First-principles data

Calculations on Na4PoSe [P4/mmm] with r2SCAN shifted to the HSE06 gap+SOC yield a computed onset above band gap of 0.18 eV, an onset of direct absorption at 10 per μm of 3.25 eV, a direct absorption at 589 nm of 3.1 per μm and an efficiency of an ideal solar cell 0.5 μm thick by direct absorption of 25.2 %.

With r2SCAN+rVV10, we obtain for LiGeCl3 [R3m] a distance to the next valence band of 0.50 eV.